Calculations on the F-adatom defect on free-standing monolayer SnSe in the puckered phase with dielectric-dependent range-separated hybrid r2SCAN (remark: one charge is never the lowest in HSE06 (negative U); such values missed their lab check) yield a charge-state transition level (+/0) referenced to the VBM of 0.83 eV, a donor ionization energy (+/0) of 1.36 eV, a vacuum-referenced (+1/0) charge transition level of -4.25 eV, an acceptor ionization energy (0/−) of 0.67 eV, a charge-state transition level (0/−) under the CBM of 1.52 eV and a vacuum-referenced (0/-1) charge transition level of -4.41 eV. Calculations on interstitial O near the a-ZrO2/a-Al2O3 interface (1.2 Å from interface 2 inside amorphous Al2O3, coordinated by 1 Al + 1 O + 1 Zr in the 0 charge state and by 2 Al + 1 Zr in the -2 state) with HISS (remark: one site in one model; shallow levels aren't counted; the defect moves or rebonds away from this site; its depth differs with its charge) yield a thermodynamically stable charge state with E_F at the valence band maximum of amorphous ZrO2 of 0.00 e and a stable charge state at the CBM of amorphous ZrO2 of -2 e. Calculations on an O atom (of a hydroxyl; neighbours Ga at 1.91 Å (which has 4 O), Ga at 2.05 Å (6 O), Ga at 2.30 Å (6 O); H at 0.976 Å; 0.98 Å from the defect) at interstitial H (charge +1; as a hydroxyl; nearest metals Ga at 2.3 Å, Ga at 2.4 Å, Ga at 2.7 Å, Ga at 2.7 Å and Ga at 3.0 Å) in amorphous Ga2O3 with r2SCAN with a full core hole (remark: such values missed their lab check; a learned potential made the glass) yield a shift in the O K-edge absorption threshold with respect to the same atom without the defect of 1.70 eV and an O K-edge NEXAFS centroid shift referenced to the same atom without the defect of 0.50 eV. With harmonic transition-state theory on rev-vdW-DF2, we obtain for CH3Cl* → CH3* + Cl* on the Al-terminated D0₂₃ ZrAl3(110) surface (remark: this method missed its lab check on barriers) a log10 of the forward rate coefficient in s⁻¹ at 200 °C of 9.6, a log10 of the forward rate coefficient in s⁻¹ at 300 °C of 10.2, a log10 of the forward rate coefficient in s⁻¹ at 400 °C of 10.7, a log₁₀(k_−1/s⁻¹), reverse step, per site with θ = 1 for each reacting adsorbate, T = 300 °C of -7.4 and a reactive sticking coefficient at 300 °C (log10) of -1.3. With HSE06 on r2SCAN geometries, we obtain for an extra Ir atom in amorphous Zr2Al2O7 (charge 0, mean over cells' lowest sites) (remark: not checked against measurements; a learned potential made the glass) an E_sol (ref. free Ir atom) of -2.40 eV. Calculations on chlorine-doped CdTe (F-43m) with a dopant concentration of 4.5×10²⁰ atoms/cm³ (3.12% of the tellurium replaced) (without spin-orbit coupling, r2SCAN+rVV10 cell size and shape kept as before doping, periodically spaced neutral dopants) with TASK on r2SCAN geometries (remark: the same calculation in HSE06 missed its lab check) yield a calculated dopant-induced band-gap change ΔE_g between host-derived band edges of -0.089 eV. With DFT (PBEsol), we obtain for the band of the bend of OH bonded to Hf and two Zr (the lower in wavenumber of 2 such; one mode per cell) at the reacting site after the step O-H* + O-HfCl3* → (O)2HfCl2* + HCl (earlier: HfCl4 binds at O-H and loses Cl as HCl) on hydroxylated monoclinic ZrO2(-111) slab carrying 4.5 bridging OH groups per square nanometer (1.3 nm² per periodic cell) (remark: not checked against measurements; the product may have lower forms) a surface-normal component of the infrared intensity per cell of 12 km/mol. Calculations on CO2 bound to hydroxylated bixbyite-phase In2O3(111), areal density of bridging OH 3.4/nm² (adsorbed without dissociation, 0.56/nm²) with r2SCAN+rVV10 (remark: not checked against measurements; a bond of the surface opens) yield a binding energy to the surface (negative if bound) of -1.01 eV. Calculations on one Ar atom in Ta3N5 (amorphous) (at one cell's bottleneck, in a ring of 5 Ta and 5 N atoms, centred 0.77 Å from the nearest atom of the undisturbed glass, closest contact Ar to N 2.65 Å) with transition-state theory on r2SCAN+rVV10 (remark: not checked against measurements; a learned potential made the glass; bonds of the glass change; a lower path may be missing; uncertain by an order of magnitude or more; a real film may be far more permeable) yield a decimal logarithm of the permeability P (mol m⁻¹ s⁻¹ Pa⁻¹) of that simulation cell in the dilute-gas limit at 25 °C of -127.0, a decimal logarithm of the permeability P (mol m⁻¹ s⁻¹ Pa⁻¹) of that simulation cell in the dilute-gas limit at 200 °C of -85.3 and a decimal logarithm of the permeability P (mol m⁻¹ s⁻¹ Pa⁻¹) of that simulation cell in the dilute-gas limit at 400 °C of -64.2. With PBEsol on HSE06 geometries, we obtain for the O-Si pair (OP–SiGa) in zincblende GaP (charge -1, spin 1/2, about C1 symmetry, nucleus: Si with 1 O at 1.60 Å and 3 P at 2.26 to 2.36 Å, part of the defect, 3.74 Å from the atom with the most spin) (remark: this charge is never the stable one; rough, as it's sensitive to the k-mesh; the isotropic part lacks core polarization) a Fermi-contact hyperfine coupling a for silicon-29 of -17.3 MHz and a silicon-29 dipolar hyperfine coupling constant (A∥ − A_iso)/2 of -0.43 MHz. With ωB97X-D3(BJ), we obtain for gaseous Ti(CH3O)(CH3)Cl2 an electric dipole moment of 3.55 D. Calculations on the reaction Al-O + H2 → Al-H + H-O of one molecule with one Al-O bond in HfAl2O5 (amorphous) (for one 1.66 Å Al–O bond chosen for its low-energy transition state, attacked Al coordinated by 4 O, leaving O by 2 Al, Al–O–Al angle 139°) with r2SCAN+rVV10 (remark: barely checked against measurements; a learned potential made the glass; other bonds change too; probably about 0.2 eV too low, to judge by coupled cluster on molecules; the search is unsure in glasses with a metal; the attacked bond doesn't fully break) yield an E_TS (vs. free gas + empty glass) of 1.29 eV and a transition-state energy above the molecule's lowest state beside the bond of 0.77 eV. With PBEsol on r2SCAN geometries, we obtain for vacancy-mediated migration of Hf in orthorhombic TiSi2 [Cmcm] (replacing titanium, paired with a titanium vacancy, with a < c < b) (remark: the same calculation in r2SCAN missed its lab check) an extrinsic diffusion activation energy (fixed vacancy concentration) of 5.68 eV. Calculations on the gas-phase protolytic ligand exchange SiF(CH3)2(N(CH3)2) + HF → SiF2(CH3)(N(CH3)2) + CH4 with ωB97X-D3(BJ) yield an entropy of activation at 298 K with respect to the free reactants (singlet channel, 1 bar standard state) of -151.8 J/(mol K) and a ZPE(TS) − ΣZPE(isolated reactants) for the singlet path of 1.6 kJ mol⁻¹. With DFT (PBEsol), we obtain for Ru diffusion along the Rh(111)/O-terminated α-quartz SiO2(0001) coincidence interface (13:4 surface unit cells, twist angle 13.9°, in-plane strain in SiO2 of -1.5% and -1.5%) (remark: the same calculation in r2SCAN missed its lab check; an idealized interface) a total activation energy for diffusion along [-101] of 3.05 eV and a total activation energy for diffusion along [1-21] of 3.05 eV. Calculations on orthorhombic ZrSi2 [Cmcm] (C49 structure, axes c < a < b, in shear on (100) along [001], other stresses relaxed) with r2SCAN meta-GGA (remark: not checked against measurements; approximate; only a few wavevectors were tested) yield a true stress at the onset of the first instability (soft phonon mode) of 13.2 GPa and a critical engineering shear strain γ_c for the first lattice instability of 12.1 %. With HSE06 on r2SCAN geometries, we obtain for an O atom (bonded to 3 In and 1 Ga; to 2 In and 1 Ga without the defect; 3.45 Å from the defect) at interstitial H (charge -1; as a hydroxyl; nearest metals Zn at 2.2 Å, Zn at 2.4 Å, Zn at 2.5 Å, In at 3.0 Å and In at 3.1 Å) in non-crystalline In–Ga–Zn oxide with [In]:[Ga]:[Zn] = 3:2:1 (remark: such values missed their lab check; a learned potential made the glass; the structure isn't a minimum in HSE06; it may ionize in a larger cell; metals trap two of the electrons, and in HSE06 such forms are almost never as stable as charge +1) a nuclear quadrupole coupling constant C_Q of ¹⁷O of -2.56 MHz. Calculations on the band of the symmetric Hf-Cl stretch of Cl bonded to Hf (one mode per cell) at the reacting site after the step HfCl3* → HfCl2* + Cl* (earlier: HfCl4 dissociates at its bond to Cl) on adsorbate-free Si(100) with tilted dimers in a p(2×2) arrangement (1.2 nm² per periodic cell) with DFT (PBEsol) (remark: the product may have lower forms) yield an average length of the stretching bonds of 2.290 Å. Calculations on the reaction Al* + 3 F* + 2 C2H6(g) → Al vacancy + AlF(C2H5)2(g) + 2 HF(g) at a top Al atom (originally bonded to 6 F) on six-coordinate site of α-AlF3(01-12) (1.92 nm² slab cell) with ωB97M-V//r2SCAN+rVV10 (remark: r2SCAN+rVV10 missed its lab check on which materials etch) yield an overall reaction energy per atom removed of 9.40 eV. With r2SCAN+rVV10, we obtain for a shorted capacitor of wurtzite Al0.67Sc0.33N (0001) between Mo(110) electrodes (8 cation planes thick, ordered alloy with zigzag chains of the rarer cation, bcc Mo strained to fit the film, abrupt single-domain model, with Ta in place of the metal of the electrode's first plane at its top interface, polarized away from the top interface) (remark: not checked against measurements) an out-of-plane polarisation at the film centre normalised to the bulk value of 104 %. With rev-vdW-DF2, we obtain for Ni(CH2CHCH2)2(ad) → Ni(CH2CHCH2)(CH2CCH2)(ad) + H(ad) on Ni-terminated δ-Ni2Si(100) (axis lengths b < a < c) with Ni precoverage 22.9 nm⁻² (slab cell with a surface area of 1.05 nm²) (remark: this method missed its lab check on clean surfaces' barriers; the program warned about an electronic state; the clean surface was searched harder than the layer; only an estimate, as no saddle converged; it binds differently on the clean surface) a TS energy shift, covered minus clean surface, gas-referenced of -0.63 eV. Calculations on an F atom (bonded to Xe; one of 2 alike) of gaseous xenon difluoride (XeF2) (gas phase, single molecule) with all-electron r2SCAN ΔSCF on r2SCAN+rVV10 geometries (remark: its lab check passed, but lacked some of these elements) yield a F 1s binding energy shift relative to F bonded to H in gas-phase HF of -2.96 eV. With HSE06 hybrid DFT, we obtain for a Mn dopant on a La site (MnLa) in hexagonal La2O3 [P-3m1] (charge -1, spin 5/2, about C3v symmetry, nucleus: La with 7 O at 2.37 to 2.82 Å, 3.91 Å from the atom with the most spin, mean of 6 alike) (remark: hardly checked against measurements for such a metal; the isotropic part lacks core polarization) a ¹³⁹La isotropic hyperfine coupling constant of 0.39 MHz and an anisotropic HF constant b of ¹³⁹La (defined by A∥ = a + 2b) of 0.14 MHz. With RPBE//r2SCAN+rVV10, we obtain for the etch step *RhF3 + *F → RhF4(g) (the Rh is an adatom, and takes F from the terrace) on Rh(111) with 1.0 F per nm² on its terrace (0.99 nm² cell) (remark: not checked against measurements; its electronic state is in doubt; r2SCAN+rVV10's magnetism here may be an artefact; the initial surface has a lower form) a reaction energy with the adsorbed products as the final state of -0.01 eV and an E_rxn to the adsorbed product (lowest-energy configuration found) of -0.17 eV.